Calculated properties

| formula | space group | case | functional | remark | result |
|---|---|---|---|---|---|
| AlN (aluminium nitride) | - | Al-on-N antisite defect, charge +1, spin 3/2, about C3v symmetry, nucleus: N with 4 Al at 1.85 to 1.90 Å, 3.46 Å from the atom with the most spin, mean of 3 alike | r2SCAN on HSE06 geometries | - | e²Qq/h (¹⁴N) 0.31 MHz; site spin magnetisation (Voronoi-cell integration) 0.038 electrons |
| β-trisilicon tetranitride | - | vacancy on the Si sublattice, charge 0, spin 1, about Cs symmetry, nucleus: N with 3 Si at 1.73 to 1.74 Å, 2.73 Å from the atom with the most spin, mean of 2 alike | r2SCAN on HSE06 geometries | - | e²Qq/h (¹⁴N) -1.94 MHz; site spin magnetisation (Voronoi-cell integration) 0.046 electrons |
| h-BN | P63/mmc | O on N's site, at the measured lattice, charge 0, spin 1/2, about Cs symmetry, nucleus: N with 3 B at 1.43 to 1.46 Å, 3.88 Å from the atom with the most spin, mean of 2 alike | HSE06 hybrid DFT | the sign means little, as η is near 1 | e²Qq/h (¹⁴N) -0.19 MHz; quadrupolar asymmetry parameter ηQ 0.96 |
| Si₂N₂O (disilicon dinitride oxide) | Cmc2₁, No. 36 | Fe at the Si position, charge +1, spin 3/2, about C1 symmetry, nucleus: N with 2 Si at 1.74 to 1.76 Å and 1 Fe at 1.80 Å, 1.8 Å from the atom with the most spin | PBEsol on HSE06 geometries | the ground state is unsure; the sign means little, as η is near 1 | e²Qq/h (¹⁴N) 2.22 MHz |
| alpha-quartz SiO2 | P3221 | N on O's site next to interstitial Cu, charge +1, spin 1/2, about C1 symmetry, nucleus: N with 2 Si at 1.68 Å and 1 Cu at 1.82 Å, part of the defect, 1.82 Å from the atom with the most spin | r2SCAN on HSE06 geometries | - | e²Qq/h (¹⁴N) -1.69 MHz; site spin magnetisation (Voronoi-cell integration) 0.272 electrons |
| GaN (gallium mononitride) | - | vacancy on the N sublattice, charge +2, spin 1/2, about C3v symmetry, nucleus: N with 4 Ga at 1.90 to 1.97 Å, 1.9 Å from the atom with the most spin, mean of 3 alike | r2SCAN on HSE06 geometries | this charge is never the stable one | e²Qq/h (¹⁴N) 0.67 MHz; site spin magnetisation (Voronoi-cell integration) 0.029 electrons |